Computed values

Crystal  Case  Theory  Remark  Isotropic hyperfine coupling constant A_iso of the 115In nucleus with the most spin density, charge state +1 [MHz]
V_As–Cl pair near the Al₂O₃/In₀.₅Ga₀.₅As(001) heterointerface, cation-terminated substrate  2.0 Å into In₀.₅Ga₀.₅As from interface 1 (cation-terminated top (001) face of In₀.₅Ga₀.₅As, in contact with Al₂O₃)  DFT-HSE06  one site in one model; this method missed its lab check  8023.9